At the GGA-PBEsol level, Na2SrGeI6 (R3) (on the lattice of Na2SrSnI6) shows a lowest zone-center optical phonon frequency (negative if imaginary) of 33.54 cm⁻¹, an average electronic part of the relative permittivity of 4.416, a static refractive index n(0) averaged over directions of 2.101 and a birefringence (n$_{e}$ − n$_{o}$) of 0.026.
According to r²SCAN, orthorhombic MgCd$_{4}$S$_{2}$Se$_{3}$ (Imm2, No. 44) has a lowest zone-center optical phonon frequency (negative if imaginary) of 36.30 cm⁻¹, an average electronic part of the relative permittivity of 5.617 and a static refractive index n(0) averaged over directions of 2.370.
According to HSE, orthorhombic PbCu$_{2}$O$_{3}$ (lead copper oxide) (Cmmm, No. 65) (on the lattice of BaCu2O3) (remark: doubtful: a control may not isolate what it is meant to, or may not be quite as described) has a lowest zone-center optical phonon frequency (negative if imaginary) of -191.1 cm⁻¹.
According to SevenNet-0+D3(BJ) (machine-learned potential), monoclinic In$_{3}$GaSe$_{3}$S (Cm, No. 8) has a lowest zone-center optical phonon frequency (negative if imaginary) of 31.84 cm⁻¹.